r2SCAN-D4//ωB97X-D3(BJ) gives the gas-phase dissociation NbCl5(OMe2) → NbCl5 + Me2O (remark: not checked against measurements) a bond dissociation energy D_0 of 0.71 eV.

B2GP-PLYP-D3(BJ)//ωB97X-D3(BJ) predicts that the gas-phase dissociation La(NEtMe)2(OH) → La(NEtMe)2 + OH (remark: not checked against measurements) has a bond dissociation energy D_0 of 5.23 eV.

PBE0-D3(BJ)//ωB97X-D3(BJ) predicts that the gas-phase dissociation BMe2(CH2Ph) → BMe2 + CH2Ph (remark: not checked against measurements) has a bond dissociation energy D_0 of 3.74 eV.

ωB97M-V//ωB97X-D3(BJ) gives the gas-phase dissociation VHEt3 → VHEt2 + C2H5 (remark: not checked against measurements) a bond dissociation energy D_0 of 1.72 eV.

PBE0-D3(BJ)//ωB97X-D3(BJ) gives the gas-phase dissociation Pt(CO)2(NMe3) → Pt(CO)2 + NMe3 (remark: not checked against measurements) a bond dissociation energy D_0 of 0.65 eV.

ωB97M-V//ωB97X-D3(BJ) gives the gas-phase dissociation Y(OH)(OEt)2 → Y(OEt)2 + OH (remark: not checked against measurements) a bond dissociation energy D_0 of 5.32 eV.

B2GP-PLYP-D3(BJ)//ωB97X-D3(BJ) gives the gas-phase dissociation Sc(SMe)3 → Sc(SMe)2 + SMe (remark: not checked against measurements) a bond dissociation energy D_0 of 3.92 eV.

PBE0-D3(BJ)//ωB97X-D3(BJ) gives the gas-phase dissociation Te(NH2)(NHtBu) → Te(NH2) + NHtBu (remark: not checked against measurements) a bond dissociation energy D_0 of 2.07 eV.

CCSD(T)//ωB97X-D3(BJ) predicts that the gas-phase dissociation La(NH2)(NMe2)2 → La(NH2)(NMe2) + NMe2 (remark: not checked against measurements) has a bond dissociation energy D_0 of 3.49 eV.

ωB97M-V//ωB97X-D3(BJ) predicts that cleavage of the Cr(C2H4)(CO)4–CO bond in gas-phase Cr(C2H4)(CO)5 (remark: not checked against measurements) has a bond dissociation energy D_0 of 1.32 eV.

B2GP-PLYP-D3(BJ)//ωB97X-D3(BJ) predicts that the gas-phase dissociation Y(NH2)(OiPr)2 → Y(OiPr)2 + NH2 (remark: not checked against measurements) has a bond dissociation energy D_0 of 3.97 eV.

ωB97M-V//ωB97X-D3(BJ) gives the gas-phase dissociation BMe2(NiPr2) → BMe2 + NiPr2 (remark: not checked against measurements) a bond dissociation energy D_0 of 5.16 eV.

PBE0-D3(BJ)//ωB97X-D3(BJ) gives cleavage of the Fe(CO)2(PF3)–CO bond in gas-phase Fe(CO)3(PF3) (remark: not checked against measurements; the double hybrid and the other functionals disagree; a ground state's spin is unsure) a bond dissociation energy D_0 of 1.58 eV.

B2GP-PLYP-D3(BJ)//ωB97X-D3(BJ) gives the gas-phase dissociation CoCp(PMe3) → CoCp + PMe3 (remark: not checked against measurements) a bond dissociation energy D_0 of 2.15 eV.

PBE0-D3(BJ)//ωB97X-D3(BJ) predicts that the gas-phase reaction WCl5(C5H5N) → WCl5 + C5H5N (py: pyridine) (remark: not checked against measurements) has a bond dissociation energy D_0 of 1.30 eV.

PBE0-D3(BJ)//ωB97X-D3(BJ) gives the gas-phase dissociation Te(NH2)(NEt2) → Te(NH2) + NEt2 (remark: not checked against measurements) a bond dissociation energy D_0 of 1.73 eV.

ωB97M-V//ωB97X-D3(BJ) gives the gas-phase dissociation LaCl3(NMe3) → LaCl3 + NMe3 (remark: not checked against measurements) a bond dissociation energy D_0 of 1.50 eV.

r2SCAN-D4//ωB97X-D3(BJ) predicts that the gas-phase dissociation CoCp(CO)(NCMe) → CoCp(NCMe) + CO (NCMe: acetonitrile) (remark: not checked against measurements; the double hybrid and the other functionals disagree; a ground state's spin is unsure) has a bond dissociation energy D_0 of 1.52 eV.

CCSD(T)//ωB97X-D3(BJ) gives the gas-phase dissociation SeCl(OtBu) → SeCl + OtBu (remark: not checked against measurements) a bond dissociation energy D_0 of 2.50 eV.

PBE0-D3(BJ)//ωB97X-D3(BJ) predicts that the gas-phase dissociation Hf(NMe2)3(O2CH) → Hf(NMe2)3 + O2CH (remark: not checked against measurements) has a bond dissociation energy D_0 of 5.69 eV.

B2GP-PLYP-D3(BJ)//ωB97X-D3(BJ) predicts that the gas-phase reaction Y(CH(CH3)2)Cl2 → YCl2 + CH(CH3)2 (remark: not checked against measurements) has a bond dissociation energy D_0 of 2.54 eV.

B2GP-PLYP-D3(BJ)//ωB97X-D3(BJ) gives the gas-phase dissociation Zr(NMe2)3(OSiH3) → Zr(NMe2)3 + SiH3O (remark: not checked against measurements) a bond dissociation energy D_0 of 6.01 eV.

B2GP-PLYP-D3(BJ)//ωB97X-D3(BJ) predicts that the gas-phase dissociation WCl4(OiPr)2 → WCl3(OiPr)2 + Cl (remark: not checked against measurements) has a bond dissociation energy D_0 of 2.82 eV.